{"compound": "TmAgTe2", "space_group": "P-421m", "method": "r2SCAN meta-GGA", "ρ [g/cm^3]": 7.63, "E_compound − E_competing phases [meV/atom]": 5, "experiment": "density = 7.78 g/cm³ (tetragonal, AgGdTe2 type, X-ray)"}
{"compound": "GaSc4S6", "space_group": "Cmcm", "method": "r²SCAN+rVV10", "ρ [g/cm^3]": 3.36, "E_compound − E_competing phases [meV/atom]": 127, "crystal binding energy relative to isolated atoms [eV per atom]": 5.37, "density of states at the Fermi level [per eV per atom]": 0.25}
{"compound": "CuAl2-type iron distannide", "method": "r2SCAN meta-GGA", "ρ [g/cm^3]": 8.45, "E_compound − E_competing phases [meV/atom]": 124, "crystal binding energy relative to isolated atoms [eV per atom]": 3.60, "density of states at the Fermi level [per eV per atom]": 0.18}
{"compound": "SmCoAsO", "space_group": "P4/nmm", "method": "r2SCAN meta-GGA", "ρ [g/cm^3]": 7.78, "E_compound − E_competing phases [meV/atom]": -27, "density of states at the Fermi level [per eV per atom]": 0.23}
{"compound": "Y4AsTe3", "space_group": "Cmmm", "method": "r²SCAN+rVV10", "ρ [g/cm^3]": 6.04, "E_compound − E_competing phases [meV/atom]": 18, "crystal binding energy relative to isolated atoms [eV per atom]": 5.16, "density of states at the Fermi level [per eV per atom]": 0.42}
{"compound": "Ni3MgLaB", "space_group": "P6/mmm", "method": "r²SCAN+rVV10", "ρ [g/cm^3]": 6.79, "E_compound − E_competing phases [meV/atom]": 25, "crystal binding energy relative to isolated atoms [eV per atom]": 4.85, "density of states at the Fermi level [per eV per atom]": 0.47}
{"compound": "Al12Ta36BC12", "space_group": "P1", "system": "no spin", "method": "r2SCAN meta-GGA", "ρ [g/cm^3]": 12.94, "crystal binding energy relative to isolated atoms [eV per atom]": 7.50, "density of states at the Fermi level [per eV per atom]": 0.31}
{"compound": "clausthalite (lead monoselenide)", "method": "optB86b-vdW", "ρ [g/cm^3]": 8.15, "E_compound − E_competing phases [meV/atom]": -307, "experiment": "density = 8.274 g/cm³ (NaCl type, 300 K)"}
{"compound": "sudburyite (palladium monoantimonide)", "method": "r²SCAN+rVV10", "ρ [g/cm^3]": 9.31, "crystal binding energy relative to isolated atoms [eV per atom]": 4.05, "density of states at the Fermi level [per eV per atom]": 0.399, "experiment": "density = 9.37 g/cm³ (sudburyite)"}
{"compound": "V3TiC2", "space_group": "Cm", "system": "no spin", "method": "r2SCAN meta-GGA", "ρ [g/cm^3]": 5.52, "crystal binding energy relative to isolated atoms [eV per atom]": 6.23, "density of states at the Fermi level [per eV per atom]": 0.688}
{"compound": "Cu2CaSi", "space_group": "P63/mmc", "method": "r2SCAN meta-GGA", "ρ [g/cm^3]": 4.57, "E_compound − E_competing phases [meV/atom]": -2, "crystal binding energy relative to isolated atoms [eV per atom]": 3.98, "density of states at the Fermi level [per eV per atom]": 0.30}
{"compound": "zinc-blende tin monocarbide", "space_group": "F-43m", "method": "r2SCAN meta-GGA", "ρ [g/cm^3]": 6.75, "crystal binding energy relative to isolated atoms [eV per atom]": 4.68}